First-principles data

Within MACE-MPA-0 (machine-learned potential), Pt4Sc4GdLaMg2 (No. 12) is found to have a volume of 21.6 Å³ per atom. Within r2SCAN, VNbZrN3 (No. 8) is found to have a formation energy of -1.31 eV per atom. AgCuZn2 (P4/mmm) was studied in PBEsol, where its bulk modulus equals 125 GPa. Within PBEsol, VKCl3 (No. 194) (remark: not the ground state) is found to have a volume of 23.3 Å³ per atom.